Computed values

Q: What does PET-OMat-S (machine-learned potential) give for MgSnS₂ in Pmmm (remark: without LO-TO splitting)?
A: The ω_max(Γ) is 304 cm^-1.

Q: What does HSE06 give for MgZr3C2 in P63/mmc?
A: The calculated E_g is 0.0 eV.

Q: What does r2SCAN+rVV10 give for SrMnCl₄ in P2/m?
A: The shear modulus (VRH average) is 10.19 GPa, the Hill-averaged Young's modulus is 25.92 GPa, the maximum spin magnetic moment on a single atom is 4.546 Bohr magnetons and the Poisson's ratio (Hill) is 0.272.

Task: estimate the PBEsol result for LuCuP₂ in P4/nmm.
Answer: electronic density of states near the Fermi level (within about 0.2 eV) 0.228 states/eV per atom